First-principles data

tetragonal GeO2 by r2SCAN → formation energy -1.81 eV/atom [lab value: formation enthalpy -138.7 kcal/mol (tetragonal, 298 K)]
Y3RuO7 in C2221 by r2SCAN → formation energy -3.06 eV/atom
Al2MoO6 in P42/mnm by r2SCAN → formation energy -2.71 eV/atom
RbMn2Se4 in P2/m by r2SCAN → formation energy -0.89 eV/atom